DFT results

an O vacancy near the interface of amorphous HfO2 on amorphous In3GaZn2O8, 0.5 Å into the amorphous In3GaZn2O8 from interface 1 by DFT (r2SCAN) (remark: one site in one model; shallow levels aren't counted; a lower structure may be missing) => preferred charge state for a Fermi level at the valence band top of amorphous In3GaZn2O8 2 e, q(EF = E_CBM), a-In3GaZn2O8 0.00 e
V_O near the a-Al2O3/a-In3GaZn2O8 interface, 6.7 Å into the amorphous In3GaZn2O8 from interface 2 by TASK (remark: one site in one model; shallow levels aren't counted; the defect moves or rebonds away from this site; a lower structure may be missing) => preferred charge state for a Fermi level at the valence band top of amorphous In3GaZn2O8 2 e, q(EF = E_CBM), a-In3GaZn2O8 0.00 e